Computed values

Q: What does DFT (PBEsol) give for Co4HfZrSi4 [C2/m, no. 12] (+3% axial strain in the [100] direction)?
A: The lattice parameter along the a axis is 10.55 angstrom, the b lattice parameter is 3.666 angstrom, the c-axis lattice parameter is 7.375 angstrom, the volumetric mass density is 7.746 g/cm3, the mean nearest-neighbor separation is 2.343 angstrom and the min. Co–1NN distance is 2.215 angstrom.